Q: What does r2SCAN+rVV10 give for the etch step (*O)3SiF + HF(g) → (*O)2SiF2 + *OH (HF breaking the Si-O back bond; biaxially strained by -2%) on α-cristobalite SiO2(101) with 4.9 single silanols per nm² (1.57 nm² cell)?
A: The change in surface-normal dipole per cell with products adsorbed vs. the pre-reaction surface (outward positive) is -0.13 e Å.

Task: estimate the r2SCAN+rVV10 result for the reaction O-H* + WF6 → O-WF5* + HF (first ligand exchange) on hydroxylated monoclinic ZrO2(-111) surface bearing 2.3 terminal OH, 2.3 bridging OH and 2.3 H2O per nm² (in-plane supercell area of 1.33 nm²).
Answer: change in slab dipole per cell along the outward normal from before to after the step, once any volatile product has left -0.45 e Å

Task: estimate the r2SCAN+rVV10 result for the etch step (*Si)3Si(CH3) + HCl(g) → (*Si)3SiCl + CH4(g) (HCl replacing CH3) on Si(111):CH3 (one CH3 bound to each first-layer Si) (simulation cell of 1.15 nm²).
Answer: transition-state shift in the cell's outward dipole moment, referenced to the surface before the step -0.55 e Å, Hirshfeld partial charge on the reacting silicon in the transition state 0.17 e, Hirshfeld partial charge on the reacting carbon in the transition state -0.13 e, Hirshfeld partial charge on the reacting chlorine in the transition state -0.32 e, Hirshfeld partial charge on the reacting hydrogen in the transition state 0.01 e and change in supercell dipole along the outward surface normal, from the pre-reaction surface to the post-reaction surface free of gaseous products -0.18 e Å